Simulation summary

single interstitial Bi atom in a-Ta<sub>4</sub>N, optimized from starting points in the largest free-volume pockets, avg. over sites by RPBE on r2SCAN geometries (remark: the same calculation in r2SCAN missed its lab check; a learned potential made the glass; single hops understate the barrier to diffusion) => smallest single-jump activation barrier 2.28 eV, solution energy at the transition state of the lowest-barrier hop (bulk Bi reference) 3.57 eV
single interstitial Be atom in a-Ta<sub>39</sub>Al<sub>14</sub>N<sub>47</sub>, optimized from starting points in the largest free-volume pockets, avg. over sites by RPBE on r2SCAN geometries (remark: the same calculation in r2SCAN missed its lab check; a learned potential made the glass; single hops understate the barrier to diffusion) => smallest single-jump activation barrier 0.97 eV, solution energy at the transition state of the lowest-barrier hop (bulk Be reference) 1.41 eV
single interstitial La atom in a-Ni<sub>55</sub>W<sub>45</sub>, optimized from starting points in the largest free-volume pockets, avg. over sites by RPBE on r2SCAN geometries (remark: the same calculation in r2SCAN missed its lab check; a learned potential made the glass; single hops understate the barrier to diffusion) => smallest single-jump activation barrier 2.17 eV
an extra P atom in amorphous Ta4N, relaxed from the largest voids, mean over sites by RPBE on r2SCAN geometries (remark: the same calculation in r2SCAN missed its lab check; a learned potential made the glass; single hops understate the barrier to diffusion) => smallest single-jump activation barrier 2.03 eV, solution energy at the transition state of the lowest-barrier hop (bulk P reference) -0.17 eV
an extra Bi atom in amorphous Ni60Nb40, relaxed from the largest voids, mean over sites by DFT (r2SCAN) (remark: this method missed its lab check; a learned potential made the glass; some hops end in hardly any well; single hops understate the barrier to diffusion) => smallest single-jump activation barrier 1.46 eV
single interstitial P atom in a-Hf<sub>41</sub>Si<sub>11</sub>N<sub>48</sub>, optimized from starting points in the largest free-volume pockets, avg. over sites by DFT (r2SCAN) (remark: this method missed its lab check; a learned potential made the glass; the electronic state varies in some hops; single hops understate the barrier to diffusion) => smallest single-jump activation barrier 1.74 eV, solution energy at the transition state of the lowest-barrier hop (bulk P reference) 0.86 eV
an extra Hf atom in amorphous Cu50Zr50, relaxed from the largest voids, mean over sites by PBEsol on r2SCAN geometries (remark: the same calculation in r2SCAN missed its lab check; a learned potential made the glass; other atoms move most in some hops; single hops understate the barrier to diffusion) => smallest single-jump activation barrier 0.97 eV
single interstitial K atom in a-WSi<sub>2</sub>, optimized from starting points in the largest free-volume pockets, avg. over sites by PBEsol on r2SCAN geometries (remark: the same calculation in r2SCAN missed its lab check; a learned potential made the glass; other atoms move most in some hops; some hops end in hardly any well; some hops don't start from their lowest state; single hops understate the barrier to diffusion) => smallest single-jump activation barrier 0.95 eV, solution energy at the transition state of the lowest-barrier hop (bulk K reference) 3.76 eV
an extra Ta atom in amorphous Ta39Al14N47, relaxed from the largest voids, mean over sites by DFT (r2SCAN) (remark: this method missed its lab check; a learned potential made the glass; single hops understate the barrier to diffusion) => smallest single-jump activation barrier 1.85 eV, solution energy at the transition state of the lowest-barrier hop (bulk Ta reference) 3.19 eV
single interstitial Nb atom in a-MoN, optimized from starting points in the largest free-volume pockets, avg. over sites by PBEsol on r2SCAN geometries (remark: the same calculation in r2SCAN missed its lab check; a learned potential made the glass; single hops understate the barrier to diffusion) => smallest single-jump activation barrier 1.45 eV, solution energy at the transition state of the lowest-barrier hop (bulk Nb reference) 0.38 eV
an extra Zr atom in amorphous Ta39Al14N47, relaxed from the largest voids, mean over sites by RPBE on r2SCAN geometries (remark: the same calculation in r2SCAN missed its lab check; a learned potential made the glass; some hops end in hardly any well; other atoms move most in some hops; single hops understate the barrier to diffusion) => smallest single-jump activation barrier 2.57 eV, solution energy at the transition state of the lowest-barrier hop (bulk Zr reference) 2.23 eV
single interstitial K atom in a-W<sub>64</sub>B<sub>20</sub>N<sub>16</sub>, optimized from starting points in the largest free-volume pockets, avg. over sites by PBEsol on r2SCAN geometries (remark: the same calculation in r2SCAN missed its lab check; a learned potential made the glass; single hops understate the barrier to diffusion) => smallest single-jump activation barrier 3.32 eV, solution energy at the transition state of the lowest-barrier hop (bulk K reference) 7.77 eV
single interstitial Ti atom in a-Ni<sub>50</sub>Ta<sub>50</sub>, optimized from starting points in the largest free-volume pockets, avg. over sites by DFT (r2SCAN) (remark: this method missed its lab check; a learned potential made the glass; single hops understate the barrier to diffusion) => smallest single-jump activation barrier 1.61 eV
single interstitial Re atom in a-Ru<sub>80</sub>P<sub>20</sub>, optimized from starting points in the largest free-volume pockets, avg. over sites by DFT (r2SCAN) (remark: this method missed its lab check; a learned potential made the glass; single hops understate the barrier to diffusion) => smallest single-jump activation barrier 1.22 eV
single interstitial Ta atom in a-NbN, optimized from starting points in the largest free-volume pockets, avg. over sites by DFT (r2SCAN) (remark: this method missed its lab check; a learned potential made the glass; other atoms move most in some hops; the glass settled further at some sites; some hops don't start from their lowest state; single hops understate the barrier to diffusion) => smallest single-jump activation barrier 2.00 eV, solution energy at the transition state of the lowest-barrier hop (bulk Ta reference) 2.07 eV
single interstitial B atom in a-MoN, optimized from starting points in the largest free-volume pockets, avg. over sites by DFT (r2SCAN) (remark: this method missed its lab check; a learned potential made the glass; single hops understate the barrier to diffusion) => smallest single-jump activation barrier 1.17 eV, solution energy at the transition state of the lowest-barrier hop (bulk B reference) 0.83 eV
single interstitial La atom in a-Ni<sub>50</sub>Ta<sub>50</sub>, optimized from starting points in the largest free-volume pockets, avg. over sites by RPBE on r2SCAN geometries (remark: the same calculation in r2SCAN missed its lab check; a learned potential made the glass; single hops understate the barrier to diffusion) => smallest single-jump activation barrier 1.65 eV
single interstitial Li atom in a-Ti<sub>42</sub>Si<sub>8</sub>N<sub>50</sub>, optimized from starting points in the largest free-volume pockets, avg. over sites by RPBE on r2SCAN geometries (remark: the same calculation in r2SCAN missed its lab check; a learned potential made the glass; the glass settled further at some sites; single hops understate the barrier to diffusion) => smallest single-jump activation barrier 1.15 eV, solution energy at the transition state of the lowest-barrier hop (bulk Li reference) 0.31 eV
single interstitial Na atom in a-Ti<sub>35</sub>Al<sub>15</sub>N<sub>50</sub>, optimized from starting points in the largest free-volume pockets, avg. over sites by DFT (r2SCAN) (remark: this method missed its lab check; a learned potential made the glass; the glass settled further at some sites; single hops understate the barrier to diffusion) => smallest single-jump activation barrier 2.07 eV, solution energy at the transition state of the lowest-barrier hop (bulk Na reference) 2.50 eV
an extra Nb atom in amorphous Ti42Si8N50, relaxed from the largest voids, mean over sites by PBEsol on r2SCAN geometries (remark: the same calculation in r2SCAN missed its lab check; a learned potential made the glass; some hops end in hardly any well; single hops understate the barrier to diffusion) => smallest single-jump activation barrier 1.30 eV, solution energy at the transition state of the lowest-barrier hop (bulk Nb reference) 0.53 eV
single interstitial Nb atom in a-W<sub>64</sub>B<sub>20</sub>N<sub>16</sub>, optimized from starting points in the largest free-volume pockets, avg. over sites by PBEsol on r2SCAN geometries (remark: the same calculation in r2SCAN missed its lab check; a learned potential made the glass; single hops understate the barrier to diffusion) => smallest single-jump activation barrier 2.72 eV, solution energy at the transition state of the lowest-barrier hop (bulk Nb reference) 2.53 eV
single interstitial Pt atom in a-TiSi, optimized from starting points in the largest free-volume pockets, avg. over sites by RPBE on r2SCAN geometries (remark: the same calculation in r2SCAN missed its lab check; a learned potential made the glass; single hops understate the barrier to diffusion) => smallest single-jump activation barrier 1.31 eV, solution energy at the transition state of the lowest-barrier hop (bulk Pt reference) 0.09 eV
single interstitial Be atom in a-Ru<sub>37</sub>Ta<sub>37</sub>N<sub>26</sub>, optimized from starting points in the largest free-volume pockets, avg. over sites by PBEsol on r2SCAN geometries (remark: the same calculation in r2SCAN missed its lab check; a learned potential made the glass; single hops understate the barrier to diffusion) => smallest single-jump activation barrier 1.07 eV, solution energy at the transition state of the lowest-barrier hop (bulk Be reference) 0.70 eV
single interstitial Y atom in a-Ru<sub>46</sub>W<sub>28</sub>N<sub>26</sub>, optimized from starting points in the largest free-volume pockets, avg. over sites by DFT (r2SCAN) (remark: this method missed its lab check; a learned potential made the glass; the glass settled further at some sites; single hops understate the barrier to diffusion) => smallest single-jump activation barrier 1.62 eV
an extra Y atom in amorphous Ta50C25N25, relaxed from the largest voids, mean over sites by RPBE on r2SCAN geometries (remark: the same calculation in r2SCAN missed its lab check; a learned potential made the glass; single hops understate the barrier to diffusion) => smallest single-jump activation barrier 2.37 eV, solution energy at the transition state of the lowest-barrier hop (bulk Y reference) 2.41 eV
single interstitial Y atom in a-TaC, optimized from starting points in the largest free-volume pockets, avg. over sites by DFT (r2SCAN) (remark: this method missed its lab check; a learned potential made the glass; the glass settled further at some sites; other atoms move most in some hops; single hops understate the barrier to diffusion) => smallest single-jump activation barrier 2.61 eV
an extra Zn atom in amorphous Ni55W45, relaxed from the largest voids, mean over sites by DFT (r2SCAN) (remark: this method missed its lab check; a learned potential made the glass; other atoms move most in some hops; single hops understate the barrier to diffusion) => smallest single-jump activation barrier 2.07 eV
an extra In atom in amorphous W4N, relaxed from the largest voids, mean over sites by RPBE on r2SCAN geometries (remark: the same calculation in r2SCAN missed its lab check; a learned potential made the glass; a lower path may be missing; other atoms move most in some hops; single hops understate the barrier to diffusion) => smallest single-jump activation barrier 2.57 eV
an extra La atom in amorphous Ti35Al15N50, relaxed from the largest voids, mean over sites by DFT (r2SCAN) (remark: this method missed its lab check; a learned potential made the glass; single hops understate the barrier to diffusion) => smallest single-jump activation barrier 2.17 eV
single interstitial Bi atom in a-MoN, optimized from starting points in the largest free-volume pockets, avg. over sites by PBEsol on r2SCAN geometries (remark: the same calculation in r2SCAN missed its lab check; a learned potential made the glass; the glass settled further at some sites; single hops understate the barrier to diffusion) => smallest single-jump activation barrier 2.02 eV, solution energy at the transition state of the lowest-barrier hop (bulk Bi reference) 3.70 eV
single interstitial Mg atom in a-TaN, optimized from starting points in the largest free-volume pockets, avg. over sites by PBEsol on r2SCAN geometries (remark: the same calculation in r2SCAN missed its lab check; a learned potential made the glass; some hops end in hardly any well; single hops understate the barrier to diffusion) => smallest single-jump activation barrier 1.84 eV
single interstitial In atom in a-TiSi, optimized from starting points in the largest free-volume pockets, avg. over sites by DFT (r2SCAN) (remark: this method missed its lab check; a learned potential made the glass; other atoms move most in some hops; some hops end in hardly any well; single hops understate the barrier to diffusion) => smallest single-jump activation barrier 1.74 eV, solution energy at the transition state of the lowest-barrier hop (bulk In reference) 3.19 eV